Computed values

crystal, symmetry, case, method, result, expt.
cubic CaTl3, Pm-3m, "(1 1 1) surface, 22.0 Å film", HSE06, theoretical band gap 0.00 eV, "bulk CaTl3 (Pm-3m): band gap = 0 eV (a metal, no gap)"
tetragonal Sc4TiAl3, P4/mmm, -, PBEsol, density of states within about 0.4 eV of the Fermi level 0.783 states/eV per atom; spin polarisation near the Fermi level 7.92 %; largest spin moment on one atom 1.653 μB, -
rhombohedral Ca2Mg2Cu, R-3m, "(11-20) surface, 10.4 Å film", PBEsol, work function 3.34 eV, -
FeCo5, P-3m1, -, r2SCAN, net magnetic moment 2.03 μB/atom, -